First-principles data

Task: estimate the PBEsol result for β1-V<sub>2</sub>H (biaxially strained by +3% in the (001) plane, cell otherwise fixed).
Answer: avg. NN distance r<sub>NN</sub> 1.802 Å, shortest V–neighbor distance in the first coordination shell 1.802 Å and distance from V to its farthest first-shell neighbor 1.802 Å